Formula; Space group; observed; Theory; Remark; Heat of formation [eV per atom]
SrSeO4; F-43m; SrSeO4 (monoclinic, P21/c): formation enthalpy = -1156 kJ/mol, or -1.997 eV/atom; SevenNet-l3i5 (machine-learned potential); -; -1.4
In2Se4Zn; Aem2, orthorhombic; -; PBE+D3; doubtful: it includes the strain energy of another functional's geometry; -0.6
CFe2SiY; Cmcm, orthorhombic; -; PBE; -; -0.5
AuMnSb; F-43m; -; PBEsol; "not the ground state; doubtful: it includes the strain energy of another functional's geometry"; 0.1